{"formula": "bare Cu(111)", "case": "CF3COOH adsorbed, 0.88 nm² cell", "xc": "transition-state theory on optB88-vdW//r2SCAN+rVV10", "remark": "not checked against measurements", "base-10 logarithm of the rate constant for desorption of the intact molecule in s⁻¹ at 150 °C": 12.2}
{"formula": "W (110), bare", "case": "bis(tert-butylimido)bis(dimethylamido)molybdenum adsorbed on a full inhibitor layer of (dimethylamino)trimethylsilane (bound by SiMe3(NMe2) → SiC5H14N* + ½ H2; 2.0 per nm²), 1.48 nm² of surface per supercell", "xc": "transition-state theory on r2SCAN+rVV10", "remark": "not checked against measurements; with estimated vibrations", "base-10 logarithm of the rate constant for desorption of the intact molecule in s⁻¹ at 150 °C": 12.7}
{"formula": "a-SiO₂ (4.1 OH/nm²)", "case": "tetrakis(dimethylamido)hafnium adsorbed on a full inhibitor layer of dichlorodimethylsilane (bound by SiMe2Cl2 + H* → SiC2H6Cl* + HCl; 2.8 per nm²), less one molecule per cell,, 1.45 nm² of surface per supercell", "xc": "transition-state theory on rev-vdW-DF2//r2SCAN+rVV10", "remark": "not checked against measurements; one patch of a glass that a learned potential made; the slab has a lower form; with estimated vibrations", "base-10 logarithm of the rate constant for desorption of the intact molecule in s⁻¹ at 150 °C": 12.0}
{"formula": "AlN(0001) with 3/4 ML NH₂ and 1/4 ML NH₃ on the top-layer Al atoms", "case": "tris(acetylacetonato)ruthenium adsorbed, 1.00 nm² of surface per supercell", "xc": "transition-state theory on rev-vdW-DF2//r2SCAN+rVV10", "remark": "not checked against measurements; crowded by its periodic images; the polar slab has an unscreened field", "base-10 logarithm of the rate constant for desorption of the intact molecule in s⁻¹ at 150 °C": 12.6}
{"formula": "Ru (0001), bare", "case": "tetrakis(tert-butoxo)hafnium adsorbed on a full inhibitor layer of trimethoxy(propyl)silane (bound by Si(nPr)(OMe)3 → SiC6H15O3* + ½ H2; 1.9 per nm²), 1.57 nm² of surface per supercell", "xc": "transition-state theory on rev-vdW-DF2//r2SCAN+rVV10", "remark": "not checked against measurements; with estimated vibrations", "base-10 logarithm of the rate constant for desorption of the intact molecule in s⁻¹ at 150 °C": 12.3}
{"formula": "Mo (110), bare", "case": "bis(ethylbenzene)molybdenum adsorbed on a full inhibitor layer of ethanol (bound by EtOH → C2H5O* + ½ H2; 5.9 per nm²), less one molecule per cell,, 1.54 nm² of surface per supercell", "xc": "transition-state theory on rev-vdW-DF2//r2SCAN+rVV10", "remark": "not checked against measurements; the reference layer relaxed to a lower form; with estimated vibrations", "base-10 logarithm of the rate constant for desorption of the intact molecule in s⁻¹ at 150 °C": 12.2}
{"formula": "H-terminated Si(100)-(2×1), one H per surface dimer atom", "case": "tricarbonyl(trimethylenemethane)ruthenium adsorbed on a full inhibitor layer of butylphosphonic acid (bound by BuPO3H2 + H* → PC4H10O3* + H2; 5.1 per nm²), 1.18 nm² of surface per supercell", "xc": "transition-state theory on optB88-vdW//r2SCAN+rVV10", "remark": "not checked against measurements; with estimated vibrations", "base-10 logarithm of the rate constant for desorption of the intact molecule in s⁻¹ at 150 °C": 10.3, "base-10 logarithm of the rate constant for desorption of the intact molecule in s⁻¹ at 250 °C": 11.7, "base-10 logarithm of the rate constant for desorption of the intact molecule in s⁻¹ at 350 °C": 12.6}
{"formula": "a-Al₂O₃ (7.2 OH/nm²)", "case": "inhibitor layer of octylphosphonic acid (bound by OctPO3H2 → OctPO3H2*), in-plane cell area 1.11 nm², areal density of 0.9 molecules/nm²", "xc": "transition-state theory on ωB97M-V//r2SCAN+rVV10", "remark": "r2SCAN+rVV10 missed its lab check on layers' densities and losses; one patch of a glass that a learned potential made; some protons have moved; the slab has a lower form", "base-10 logarithm of the rate constant for desorption of the intact molecule in s⁻¹ at 150 °C": -8.9, "base-10 logarithm of the rate constant for desorption of the intact molecule in s⁻¹ at 250 °C": -2.9, "base-10 logarithm of the rate constant for desorption of the intact molecule in s⁻¹ at 350 °C": 1.2, "base-10 logarithm of the rate constant for desorption of the intact molecule in s⁻¹ at 450 °C": 4.2}
{"formula": "a-Si₃N₄ with 4.3 NH₂/nm² and 4.3 NH/nm²", "case": "tetrakis(dimethylamido)hafnium adsorbed on a full inhibitor layer of butanoic acid (bound by nPrCOOH + NH2* → C4H7O2* + NH3; 4.3 per nm²), less one molecule per cell,, 1.16 nm² of surface per supercell", "xc": "transition-state theory on HSE06-D3(BJ)//r2SCAN+rVV10", "remark": "not checked against measurements; one patch of a glass that a learned potential made; the slab has a lower form; with estimated vibrations", "base-10 logarithm of the rate constant for desorption of the intact molecule in s⁻¹ at 150 °C": 11.6}
{"formula": "bare TiN(100)", "case": "tricarbonyl(1,3-cyclohexadiene)ruthenium adsorbed on a full inhibitor layer of butanal (bound by butanal → C4H7O* + ½ H2; 5.6 per nm²), 1.78 nm² cell", "xc": "transition-state theory on rev-vdW-DF2//r2SCAN+rVV10", "remark": "not checked against measurements; its electronic state is in doubt; with estimated vibrations", "base-10 logarithm of the rate constant for desorption of the intact molecule in s⁻¹ at 150 °C": 12.8}
{"formula": "amorphous WO3 with 4.1 OH per nm² (a model of tungsten's native oxide), carrying the product of O-H* + MoO2Cl2 → O-MoO2Cl* + HCl", "case": "H2 adsorbed, 1.46 nm² cell", "xc": "transition-state theory on rev-vdW-DF2//r2SCAN+rVV10", "remark": "not checked against measurements; one patch of a glass that a learned potential made; the precursor's own reaction is doubtful", "base-10 logarithm of the rate constant for desorption of the intact molecule in s⁻¹ at 150 °C": 12.5, "base-10 logarithm of the rate constant for desorption of the intact molecule in s⁻¹ at 250 °C": 12.4, "base-10 logarithm of the rate constant for desorption of the intact molecule in s⁻¹ at 350 °C": 12.3, "base-10 logarithm of the rate constant for desorption of the intact molecule in s⁻¹ at 450 °C": 12.2}
{"formula": "Pt (111), bare", "case": "MoO2Cl2 adsorbed on a full inhibitor layer of ethanol (bound by EtOH → C2H5O* + ½ H2; 4.2 per nm²), 1.67 nm² of surface per supercell", "xc": "transition-state theory on optB88-vdW//r2SCAN+rVV10", "remark": "not checked against measurements; the reference layer relaxed to a lower form; with estimated vibrations", "base-10 logarithm of the rate constant for desorption of the intact molecule in s⁻¹ at 250 °C": 13.0}